Calculated properties

Ca5Cd4Sn (P4/mmm)
functional: MACE-MPA-0 (machine-learned potential)
heat of formation: -0.43 eV per atom

hexagonal Au2 Co2 Cu1 Sb1 (P-6m2)
functional: LDA
DOS near EF (about ±0.2 eV): 1.119 states/eV per atom
spin polarization ratio near the Fermi energy: -45.44 %
maximum local spin moment: 1.295 Bohr magnetons

trigonal C2 P2 Ti3 V1 (P-3m1)
functional: r²SCAN
volume: 12.2 Å³/atom

orthorhombic Ge2 Pt3 Si1 Ti3 (Imm2)
functional: r²SCAN
heat of formation: -1.01 eV per atom

orthorhombic Ag1 I5 Rb4 (Immm)
functional: TPSSh
calculated minimum direct energy gap: 3.318 eV

monoclinic ordered Ta1.5Nb0.5O5 (Cm), -0.8% equibiaxial strain in (001)
functional: GW (G0W0@r2SCAN)
calculated VBM–CBM gap: 3.50 eV

tetragonal Br5 In2 K3 (I4/mmm), -2.4% equibiaxial strain in (100)
functional: evGW@r2SCAN
calculated minimum direct energy gap: 3.359 eV

cubic Au1 F6 P1 (F-43m)
functional: GGA-PBEsol
heat of formation: -1.96 eV per atom